Calculated properties

(010) BiMnCa<sub>2</sub>O<sub>6</sub> surface (space group C2/m, no. 12), 8.3 Å film by DFT-HSE06 (remark: not the ground state) -> work function 5.42 eV
(100) CoIr<sub>2</sub> surface (space group C2/m, no. 12), 9.3 Å film by SOGGA -> work function 5.15 eV
AmP (space group Fm-3m), (110) surface, 10.0 Å film by PBEsol+D4 -> work function 3.27 eV
(10-10) La<sub>2</sub>BaSe<sub>3</sub> surface (space group P-3m1, no. 164), 7.5 Å film by DFT-PBEsol -> work function 3.33 eV
(101) In<sub>2</sub>Pt surface (space group I4/mcm, no. 140), 6.4 Å film by DFT-PBEsol -> work function 4.40 eV
(110) Ta<sub>2</sub>Ti surface (space group I4/mmm, no. 139), 13.9 Å film by vdW-DF-C09 -> work function 4.29 eV
(101) CuPd<sub>3</sub>Pt<sub>2</sub> surface (space group P4/mmm, no. 123), 10.7 Å film by HSE12s -> work function 4.92 eV
(010) W<sub>2</sub>Ta<sub>2</sub>C<sub>3</sub>Si surface (space group C2/m, no. 12), 7.7 Å film by DFT-PBEsol -> work function 4.46 eV
(11-20) Ni<sub>2</sub>Co<sub>3</sub>Fe<sub>2</sub> surface (space group R3m, no. 160), 4.9 Å film by DFT-r2SCAN -> work function 4.30 eV
Hf2Co2In, (100) film, about 7 Å thick (on the ordered crystal's own axes) by DFT-PBEsol -> work function 3.78 eV
(10-11) AlB2-type CrB<sub>2</sub> surface, 5.8 Å film by DFT-HSE06 (remark: doubtful) -> work function 4.90 eV; vs measured: CrB2 (P6/mmm): work function 3.18 eV (extrapolated to 0 K from linear high-temperature dependence)
Pt2Cu (space group I4/mmm), (001) surface, 16.7 Å film by DFT-HSE06 -> work function 5.88 eV
TiTa2Nb6 (space group C2/m), (001) surface, 10.0 Å film by DFT-PBEsol -> work function 3.99 eV
TiV5 (space group Cmmm), (100) surface, 6.4 Å film by TM -> work function 4.91 eV
(001) Ta<sub>2</sub>ZrC<sub>3</sub> surface (space group I4/mmm, no. 139), 6.8 Å film by DFT-PBEsol -> work function 3.64 eV
(100) Al<sub>2</sub>Pt<sub>2</sub>Ba surface (space group P4/nmm, no. 129), 11.1 Å film by rev-vdW-DF2 -> work function 3.52 eV
MoCo2Pt, (100) film, about 7 Å thick by DFT-PBEsol -> work function 4.96 eV
(100) Fe<sub>4</sub>YbGe<sub>2</sub> surface (space group P4<sub>2</sub>/mnm, no. 136), 7.1 Å film by DFT-r2SCAN (remark: doubtful) -> work function 4.52 eV
ZnAg<sub>2</sub>La<sub>3</sub>, (110) film, about 11 Å thick ({110} on the underlying cubic axes), with Y for the outermost La by vdW-DF2 -> work function 3.65 eV
(001) PtGeSb surface (space group P2<sub>1</sub>/c, no. 14), 11.7 Å film by HSEsol -> work function 4.72 eV
(100) V<sub>2</sub>HfP surface (space group Cmcm, no. 63), 8.3 Å film by DFT-PBEsol -> work function 3.65 eV
Ca4AuSnN2 (space group Amm2), (110) surface, 7.1 Å film by r²SCAN+D3(BJ) -> work function 3.39 eV
Al<sub>12</sub>Cr, (001) film, about 8 Å thick, with Ga for the outermost Al by HSEsol (remark: doubtful) -> work function 4.31 eV
SrTl3 (space group Pm-3m), (111) surface, 14.1 Å film by vdW-DF3-opt1 -> work function 3.49 eV